First-principles data

| Compound | System | Method | Remark | ⁶⁷Zn isotropic hyperfine interaction A_iso [MHz] | Axial hyperfine parameter b(⁶⁷Zn) (where A∥ = a + 2b) [MHz] |
|---|---|---|---|---|---|
| ZnO | Ag_Zn–Ga_Zn center, charge +1, spin 1/2, about C1 symmetry, nucleus: Zn with 4 O at 1.96 to 1.99 Å, 3.08 Å from the atom with the most spin | DD-PBE0 on HSE06 geometries | the isotropic part lacks core polarization | -5.68 | 0.79 |